Within r2SCAN meta-GGA, an O atom (bonded to 2 In and 1 Zn; 2.52 Å from the defect) at an O vacancy (charge 0; the missing O was bonded to 3 In; nearest metals In at 1.9 Å, In at 2.0 Å, In at 3.0 Å, Zn at 3.3 Å and In at 3.6 Å) in low-density a-InGaZnO$_{4}$ (ρ = 4.75 g/cm³) (remark: not checked against measurements; a learned potential made the glass; with the core hole its sign may differ) is found to have an initial-state ΔBE(O 1s) vs. the O mean in the defect-free film of -0.39 eV and an initial-state O 1s core-level binding energy shift relative to the same atom in the defect-free structure of 0.12 eV.